DFT results

| compound | symmetry | system | functional | remark | result |
|---|---|---|---|---|---|
| OsLaRb₂O₆ | Fm3̄m | - | r2SCAN | - | calculated band gap 0.00 eV |
| Hf3Zr2CN4 | I4mm | P substituting for C, 1 in 5 | r2SCAN | - | density of states within about 0.4 eV of the Fermi level 0.270 states/eV per atom |
| Al₂B₃P₄As | R3m | - | LDA | - | hole mass (harmonic mean over directions) 0.393 m_e |
| AlGa₄Sb₅ | F222 | substitutional Se on the Sb site (Se_{Sb}) (site 3 of 3), 1 out of 15 | r2SCAN+SOC | doubtful: it includes the strain energy of another functional's geometry | substitution energy -0.66 eV |
| AuAcAsH | P3m1 | neutral interstitial Au (Auᵢ), 32-atom supercell | HSE06 | - | calculated gap between filled and empty levels 0.000 eV |
| Sc₈Si₃Te₄Se | R3̄m | neutral interstitial Si (Siᵢ), 32-atom supercell | PBEsol | - | density of states within about 0.4 eV of the Fermi level 0.421 states/eV per atom |
| Al₄AuPt₃Y₂ | P4̄m2 | substitutional Ni on the Pt site (Ni_{Pt}) (4-fold site), 1 out of 12 | HSE06 | - | density of states within about 0.4 eV of the Fermi level 0.488 states/eV per atom |
| Ti₃Se₄ | P6₃/m | substitutional Ir on the Ti site (Ir_{Ti}), 1 out of 12 | HSE06 | doubtful: it includes the strain energy of another functional's geometry | substitution energy 3.27 eV |
| CdLi₂SiTeSe₃ | Cm | - | PBEsol | - | mean electronic relative permittivity 6.365; long-wavelength refractive index (mean over directions) 2.523 |
| orthorhombic BeSiN2 | Pna21 | In substituting for Be, 1 in 8 | r2SCAN | - | net spin moment of the cell 1 μB; largest spin moment on one atom 0.101 μB |
| Zr3Sn | Cmcm | (001) surface, 7.7 Å film | r2SCAN | - | density of states within about 0.2 eV of the Fermi level 1.282 states/eV per atom |
| Mo₃Ni₂O₈ | P6₃mc | substitutional Fe on the Ni site (Fe_{Ni}) (4-fold site), 1 out of 4 | OFR2 | doubtful: a label or description may not fit the structure that was computed | density of states within about 0.4 eV of the Fermi level 0.272 states/eV per atom; spin polarisation near the Fermi level -66.71 %; net spin moment of the cell 10 μB; largest spin moment on one atom 3.671 μB |
| Li2Ta5NbO16 | Pc | - | PBEsol | - | volume 11.4 Å³/atom |
| Sr₂GeTe₄ | Ama2 | neutral vacancy on the Te sublattice (V_{Te}) (site 1 of 3), 28-atom supercell, elemental reference states | HSE06 | - | formation energy 1.37 eV |
| AlSiP | Cm | - | HSE06 | - | calculated band gap 1.74 eV |
| BaSb₂Ga₂O₇ | R32 | - | LDA | - | calculated band gap 3.26 eV |
| FeRhNi2 | I4/mmm | neutral Rh vacancy, 36-atom cell | r2SCAN | - | density of states within about 0.4 eV of the Fermi level 0.638 states/eV per atom; spin polarisation near the Fermi level -44.66 %; net spin moment of the cell 47.66 μB; largest spin moment on one atom 3.258 μB |
| PdHfGe | P6₃mc | substitutional In on the Ge site (In_{Ge}), 1 out of 12 | BEEF-vdW | - | density of states within about 0.4 eV of the Fermi level 0.286 states/eV per atom |
| D022 VAl3 | I4/mmm | - | sX-LDA | - | density of states within about 0.4 eV of the Fermi level 0.136 states/eV per atom |
| CaCu2Si | P63/mmc | - | PET-OMAD-S (machine-learned potential) | - | volume 17.4 Å³/atom |
| W₃NbSe₅Te₃ | Cm | neutral vacancy on the Te sublattice (V_{Te}) (site 3 of 3), 24-atom supercell | HSE03 | - | density of states within about 0.4 eV of the Fermi level 0.312 states/eV per atom |
| Ni3B | P1 | Cu substituting for Ni (next to 3 B and 10 Ni), 1 in 24 | AM05 | - | density of states within about 0.4 eV of the Fermi level 0.823 states/eV per atom |
| Cr₃V₂ | I4/mmm | substitutional Zr on the vanadium site (Zr_{V}), 1 out of 10 | rev-vdW-DF2 | - | density of states within about 0.4 eV of the Fermi level 0.873 states/eV per atom |
| Fe2Pt2PdNi3 | C2/m | - | HSE06 | - | density of states within about 0.4 eV of the Fermi level 0.229 states/eV per atom; spin polarisation near the Fermi level -22.05 %; largest spin moment on one atom 3.606 μB |
| Sn₃ZnPd₄La₄ | Pm | - | PET-MAD-S 1.6 (machine-learned potential) | - | volume 23.9 Å³/atom |
| NbZrSb | Fmmm | - | r2SCAN | - | bulk modulus 134 GPa |
| GeSbTe₃ | R3̄ | 2D sheet, 1-layer-thick film | HISS | - | ionization potential 5.38 eV |
| CoW | P6₃/mmc | substitutional Ir on the Co site (Ir_{Co}), 1 out of 18 | LDA | - | density of states within about 0.4 eV of the Fermi level 0.930 states/eV per atom |
| ZnGd₂O₄ | C2/m | substitutional Ag on the Zn site (Ag_{Zn}), 1 out of 4 | PBEsol | - | substitution energy 2.95 eV |
| Mo₅S₆Se₄ | Cm | 2D sheet, 1-layer-thick film | HISS | - | electron affinity 4.19 eV |
| SnCdK₂ | Cmcm | neutral Cu interstitial (Cuᵢ), 32-atom supercell | HSE06 | - | calculated gap between filled and empty levels 0.000 eV |
| W₅TaAs₆ | Amm2 | - | PBEsol | - | volume 15.8 Å³/atom |